First-principles data

| Compound | Space group | Case | Theory | Substitution energy E_sub [eV] |
|---|---|---|---|---|
| Ge₃Y₅ | P6₃/mcm, no. 193 | hafnium dopant on an yttrium site (8-fold site), sublattice concentration 1/20 | HSE06 hybrid DFT | 0.84 |